We ran DFT-HSE06 on Cd4SSeTe2 (P3m1) (-2% uniaxial strain along [0001]) and found that its calculated minimum vertical band gap is 0.834 eV.
We ran DFT-PBEsol on TiSiO4 (C2, no. 5) ((010) plane strained biaxially by -1%) and found that its lattice parameter a is 14.18 Å, its length of lattice vector b is 5.096 Å, its cell parameter along the c axis is 9.222 Å, its calculated density is 2.658 g/cm3, its mean NN distance is 1.692 Å and its minimum distance from Ti to its nearest neighbors is 1.793 Å.
When Co2CCl2 (P-3m1, no. 164) is calculated with DFT (LDA), the magnetization M is 0.27 μB/atom.
We ran DFT-r2SCAN on NbTaCN (Pmm2, no. 25) and found that its V/N is 11.1 Å³ per atom.
When MgCdS2 (R-3m) (+1.5% biaxial strain in the (0001) plane) is calculated with DFT-PBE, the lowest optical phonon frequency at Γ (imaginary shown as negative) is 101.7 cm^-1, the average electronic part of the relative permittivity is 6.928 and the n_avg (long-wavelength limit, mean over directions) is 2.632.
When a two-dimensional crystal of PbCl2 (+0.5% uniaxial strain along the shortest lattice vector) is calculated with RPBE, the ionization potential is 7.37 eV.
We ran LAK on Li2BiVO6 (P4/m) (remark: doubtful) and found that its electronic density of states near the Fermi level (within about 0.2 eV) is 0.059 states/eV per atom.
We ran DFT-PBE on BiSbN2Cl2 (Cmmm, no. 65) (remark: doubtful) and found that its electronic density of states near the Fermi level (within about 0.2 eV) is 0.280 states/eV per atom.
When Al2MgSiO6 (P-3m1, no. 164) ((0001) plane strained biaxially by -1.5%) is calculated with r2SCAN0, the calculated bandgap is 4.86 eV.
We ran EAM (force field) on L11 PdPt (R-3m, no. 166) and found that its V/N is 14.7 Å³ per atom.
We ran DFT-PBEsol on a sheet of TiSSe (on the lattice of SnSSe) and found that its reciprocal of the direction-averaged inverse hole effective mass is 0.232 m_e.
We ran PET-MAD-S 1.6+D3(BJ) (machine-learned potential) on ordered Ga0.8Al0.2Sb (I-4, no. 82) and found that its V/N is 28.6 Å³ per atom.
We ran PW91 on ordered KMgP0.5Sb0.5 (P3m1, no. 156) (remark: doubtful: it includes the strain energy of another functional's geometry) and found that its ΔH_f is -0.44 eV atom⁻¹.
When ordered PbS0.6Te0.4 (I4/mmm, no. 139) is calculated with LAK, the V/N is 32.0 Å³ per atom.
We ran DFT-PBEsol on PtVHf2Si4 (Pm, no. 6) ([100] axis strained by +2%, remaining dimensions unchanged) and found that its electronic density of states near the Fermi level (within about 0.2 eV) is 0.482 states/eV per atom.
When dhcp Al (P63/mmc, no. 194) (P63/mmc starting geometry) is calculated with LDA (VWN) (remark: doubtful), the average Fermi velocity is 13.03 10⁵ m/s.
When elpasolite ScNaRb2F6 is calculated with SevenNet-l3i5 (machine-learned potential), the V/N is 16.7 Å³ per atom.
We ran DFT-PBE on GaInO3 (R32, no. 155) ((0001) plane strained biaxially by -2.4%) and found that its electron band mass is 0.18 m_e.
When Zn3S2Se (Imm2, no. 44) ((010) plane strained biaxially by -2%) is calculated with DFT-PBEsol, the lowest optical phonon frequency at Γ (imaginary shown as negative) is 72.57 cm^-1, the average electronic part of the relative permittivity is 6.489 and the n_avg (long-wavelength limit, mean over directions) is 2.547.
We ran DFT (LDA) on CuAgO (Cmme, no. 67) and found that its ΔH_f is -0.39 eV atom⁻¹.
We ran MS2 on Cu2La (P6/mmm, no. 191) and found that its electronic density of states near the Fermi level (within about 0.2 eV) is 0.601 states/eV per atom.
When Ga5InAs3Sb3 (Cm, no. 8) is calculated with SevenNet-0 (machine-learned potential), the lowest optical phonon frequency at Γ (imaginary shown as negative) is 46.04 cm^-1.
When HfTiO4 (P-4m2) is calculated with PBEsol+U (remark: doubtful), the reciprocal of the direction-averaged inverse hole effective mass is 1.169 m_e.
We ran DFT-HSE06 on CsCuVN2 (P-4m2) (remark: doubtful) and found that its magnetization M is 0.20 μB/atom.